Computed values

compound, space group, theory, ΔH_f [eV/atom]
LiAuAl, "P6₃/mmc, hexagonal", r2SCAN, -0.55